First-principles data

Calculations on In at the Mo(110)/α-Al2O3(0001) coincidence interface with Al-terminated α-Al2O3 (lowest-energy site, one solute atom per 0.77 nm², 11:4 surface unit cell match, twist angle 7.1°, Al2O3 strain 2.4% and -3.9%) with r²SCAN (remark: an idealized interface, with no sites tried inside the Al2O3) yield a shortest In-Mo distance from the solute of 2.81 Å, a shortest In-Al distance from the solute of 2.96 Å, a shortest In-O distance from the solute of 3.47 Å, a Bader charge of the In solute of -0.17 e and an In solute Voronoi volume of 19.6 Å³.
With r²SCAN, we obtain for In at the Σ11 (332)[1-10] symmetric tilt grain boundary in bcc Mo (most stable site, one solute atom per 0.93 nm²) a shortest In-Mo distance from the solute of 2.78 Å, a Bader charge of the In solute of 0.00 e and an In solute Voronoi volume of 18.7 Å³.